Calculated properties

At the r2SCAN meta-GGA level, orthorhombic IrMg<sub>2</sub>B<sub>6</sub> [Pbam, #55] shows a L* value of 71, a CIELAB a* (+ red, − green) of -3, a CIELAB b* of 3 and a C*<sub>ab</sub> of 4.
At the r²SCAN+SOC level, NaBiSn2Br8 [P2/m] shows a spin splitting of the valence band of 0.00 meV, a linear-in-k valence-band spin-splitting parameter of 0.00 eV Å, a spin splitting of the conduction band of 0.00 meV and a spin-splitting coefficient α for conduction electrons of 0.00 eV Å.
According to r²SCAN+SOC, cubic Fe<sub>4</sub>VTi [F-43m, #216] has a magnetic polarization J (spin only) of 0.85 T.
At the r²SCAN+rVV10 level, C10H12F6FeN4O6S2 [P-1] shows a K/G of 2.01, a longitudinal wave velocity of 3.42 km/s, a v<sub>t</sub> of 1.87 km/s, a Debye sound velocity v<sub>D</sub> of 2.09 km/s, a Debye temperature of 277 K and a κ<sub>min</sub> of 0.79 W m-1 K-1.
At the r2SCAN meta-GGA level, SrCu3Au2 [P6/mmm] shows an interband ε<sub>2</sub> averaged over 800–2500 nm of 26.
At the r²SCAN+rVV10 level, tetragonal RuC<sub>6</sub>O<sub>6</sub>B<sub>2</sub>F<sub>8</sub> [I4/m, #87] shows a number of 2p electrons per oxygen atom in filled states of 4.2, a band center ε_2p − E<sub>VBM</sub> of occupied O states of -4.41 eV, a number of 2p electrons per fluorine atom in filled states of 5.6 and a band center ε_2p − E<sub>VBM</sub> of occupied F states of -1.76 eV.
At the r²SCAN+rVV10 level, monoclinic Te<sub>3</sub>Se [C2/m, #12] shows a number of 5s electrons per tellurium atom in filled states of 1.9, an occupied Te 5s band centre relative to E<sub>F</sub> of -11.54 eV, a number of 5p electrons per tellurium atom in filled states of 3.9, an occupied Te 5p band centre relative to E<sub>F</sub> of -3.40 eV, a number of 4p electrons per selenium atom in filled states of 4.3 and an occupied Se 4p band centre relative to E<sub>F</sub> of -3.39 eV.
At the r2SCAN meta-GGA level, orthorhombic Rh<sub>6</sub>VMg<sub>5</sub> [Cmmm, #65] (remark: metallic, and in good metals electrons carry most of the heat) shows a K/G of 1.97, a longitudinal wave velocity of 5.60 km/s, a v<sub>t</sub> of 3.08 km/s, a Debye sound velocity v<sub>D</sub> of 3.44 km/s, a Debye temperature of 420 K and a κ<sub>min</sub> of 1.1 W m-1 K-1.
According to r²SCAN+rVV10, monoclinic C<sub>11</sub>H<sub>17</sub>NO [C2, #5] has an absolute value of the nuclear quadrupole coupling constant of nitrogen of 5.15 MHz and a highest-frequency N NQR line of 3.89 MHz.
According to r2SCAN meta-GGA, Pd6GaGe [P4/mmm] has a number of 4s electrons per germanium atom in filled states of 1.5, an occupied Ge 4s band centre relative to E<sub>F</sub> of -8.27 eV, a number of 4p electrons per germanium atom in filled states of 2.5 and an occupied Ge 4p band centre relative to E<sub>F</sub> of -4.30 eV.
According to r2SCAN meta-GGA, CeZn11 [I41/amd] has a L* value of 85, a CIELAB a* (+ red, − green) of 1, a CIELAB b* of 0.00 and a C*<sub>ab</sub> of 1.
According to r2SCAN meta-GGA, monoclinic Ga<sub>4</sub>Mn<sub>3</sub> [C2/m, #12] has a mean Bader charge on manganese atoms of 0.33 e and a mean Bader charge on gallium atoms of -0.25 e.